First-principles data

tetragonal (P42/nmc) ZrO2 with Al on 12.5% of the cation sites and compensating vacancies on 3.12% of the O sites, clamped to the polar phase's (001) plane at 0% biaxial strain, in its own lowest orientation, one quasi-random Zr28Al4O62 cell by HSE06 on r2SCAN+rVV10 geometries (remark: not checked against measurements; the tetragonal cell is distorted, and is tetragonal only on average) -> calculated band gap (counting any defect levels) 5.42 eV
θ-Al2O3 (No. 12), nearest-neighbor Si_Al–Si_Al pair, charge -1, spin 1/2, on the Al site with 4 O at a mean 1.77 Å and the Al site with 6 O at a mean 1.93 Å, about Cs symmetry, nucleus: Si with 3 O at 1.67 to 1.70 Å and 1 Si at 2.23 Å, part of the defect and with the most spin by HSE06 (remark: this charge is never the stable one) -> net spin on the atom (in its Voronoi cell) 0.228 electrons, net s spin on the atom (in its PAW sphere) 0.010 electrons, net p spin on the atom (in its PAW sphere) 0.040 electrons, net d spin on the atom (in its PAW sphere) 0.031 electrons
molecular N2 interstitial defect in amorphous GaZnO (Ga/Zn = 5/1), mean across sites adjacent to voids by HSE06 (relaxed in HSE06) + transition-state theory with r2SCAN prefactors (remark: a learned potential made the glass; not checked against measurements; a lower hop is often missed; one hop doesn't show how mobile it is) -> log10 of the lowest-barrier hop's rate per second (charge 0, N2 moves to another place, at 100 °C) -12.4, log10 of the lowest-barrier hop's rate per second (charge 0, N2 moves to another place, at 250 °C) -5.3, log10 of the lowest-barrier hop's rate per second (charge 0, N2 moves to another place, at 400 °C) -1.4
initially bare Ru(10-10), after adsorbing 17.4 F per nm², reaction 1/2 F2(g) → F(surface), 0.92 nm² cell by rev-vdW-DF2//r2SCAN+rVV10 (remark: r2SCAN+rVV10 missed its lab check; a rebuilt layer, which a real surface needn't reach; its electronic state is in doubt; r2SCAN+rVV10's magnetism here may be an artefact) -> mean reaction energy (from zero up to this coverage) -2.75 eV, mean reaction energy (from 13.1 per nm² up to this coverage) -2.05 eV
monoclinic Ga2O3, nearest-neighbor Cl_O–Zn_Ga pair, spin-1/2 center with net charge +1 and roughly C1 symmetry, on the gallium site surrounded by 4 O at 1.84 Å on average and the oxygen site surrounded by 3 Ga at 1.91 Å on average by HSE06 -> net spin on all the Cl atoms 0.00 electrons, net spin on all the Ga atoms -0.02 electrons, net spin on all the O atoms 1.02 electrons, net spin on all the Zn atoms 0.00 electrons
an O vacancy with added F near the interface of amorphous Al2O3 on β-Ga2O3(-201), 3.3 Å into the β-Ga2O3 from interface 1 by HISS (remark: one site in one model; not checked against measurements) -> passivation reaction energy (negative if exothermic) exchanging atoms with F2 molecules (Fermi level at mid-gap of β-Ga2O3) -4.64 eV, passivation reaction energy (negative if exothermic) from HF, releasing 1/2 H2 (Fermi level at mid-gap of β-Ga2O3) -1.60 eV
N vacancy plus O close to the interface between Si3N4 and a polar face of Al0.25Ga0.75N, 1.4 Å inside the a-Si3N4 layer, measured from interface 2 with the N-face (000-1) of Al0.25Ga0.75N by HSE06 (remark: one site in one model; this method missed its lab check) -> transition level above valence band of Al0.25Ga0.75N (+1/-1) 3.21 eV
InGaZnO4 (No. 10), nearest-neighbor Zn_Ga–V_Ga pair, no cation disorder, net spin moment per supercell 2 μB in charge state 0 and 1 μB in charge state -1 by r2SCAN + one-dimensional multiphonon theory with HSE06 coupling (remark: the carrier changes its orbital on the way; such values missed their lab check badly, and real capture can be far faster) -> direct multiphonon capture cross-section at 300 K (hole capture at charge -1) 1.9e-14 cm²
Si0.5Ge0.5(100)-(2×1), with one H on each dimer atom, etch step (*Ge)(*Si)(*SiH)GeH + HF(g) → (*Si)(*SiH)GeHF + *GeH (HF breaking the Ge-Ge back bond), at the Ge that starts bonded to H at 1.54, Si at 2.40, Si at 2.46 and Ge at 2.44 Å, whose 2.44 Å bond breaks, 1.22 nm² cell by r2SCAN+rVV10 (remark: its k-points omit Γ, so the gap may be too wide; one random arrangement of the alloy) -> calculated gap of the thin slab with its surface states (before the step) 1.68 eV, calculated gap of the thin slab with its surface states (at the transition state) 1.39 eV, calculated gap of the thin slab with its surface states (with the products adsorbed) 1.77 eV
Hhfac* → hfac* + H* on the Ir(100) surface, Hhfac: hexafluoroacetylacetone (enol), hfac: hexafluoroacetylacetonate by rev-vdW-DF2 (remark: not checked against measurements) -> reaction energy (each species adsorbed separately) -0.14 eV
amorphous Ga-Zn oxide (Ga:Zn = 1:2), Zn atom (bonded to 3 O and 1 H; to 3 O without the defect; 1.74 Å from the defect) at interstitial H (charge -1; as H on metal; nearest metals Ga at 1.6 Å, Zn at 1.7 Å, Zn at 2.8 Å, Ga at 3.1 Å and Zn at 3.4 Å) by r²SCAN (remark: not checked against measurements; a learned potential made the glass; usually not the lowest form at this charge; includes a lasting rearrangement of the glass; without the cell's charged background, about 0.2 eV higher per unit of positive charge; with the core hole its sign may differ) -> initial-state Zn 1s binding-energy shift (relative to its element's mean in the defect-free film) 0.08 eV, initial-state Zn 1s binding-energy shift (relative to the same atom without the defect) -0.43 eV
GaP (No. 216), P knock-on, 144-atom simulation box at 0 K, one trajectory at recoil energy 17.2 eV, 4 bonded Ga neighbours, knock-on along [0.17 -1 0.01] at 48° to the direction towards one of them, Ga atom 4.2 Å forward along the recoil axis and 1.6 Å off it by r2SCAN molecular dynamics -> kinetic energy of the struck atom (at 38.73 fs) 3.97 eV, kinetic energy of the struck atom (at 57.15 fs) 2.80 eV, kinetic energy of the struck atom (at 88.67 fs) 1.36 eV, kinetic energy of the struck atom (at 130.3 fs) 1.32 eV, kinetic energy of the struck atom (at 197.57 fs) 0.42 eV, kinetic energy of the struck atom (at 288.86 fs) 0.34 eV